DFT results

Within r2SCAN, a (0001)-oriented surface of Ca2H3Br (P-3m1) is found to have a specific surface energy of 0.5 J m⁻².

Within AFQMC on the volume (with the RPA's size correction), MgBeTe2 (I-42d) is found to have a bulk modulus from auxiliary-field quantum Monte Carlo of 48.7 GPa, an AFQMC atomic volume of 27.40 Å³/atom and a ΔV/V (AFQMC − DFT) of -1.3 %.

Within r2SCAN, CuNiGe2O6 (P-1) is found to have a modulus of rigidity (G) of 55 GPa and an E of 142 GPa.

Within r2SCAN, a (10-11)-oriented surface of Zr5Al3N (P63/mcm) is found to have a specific surface energy of 1.9 J m⁻².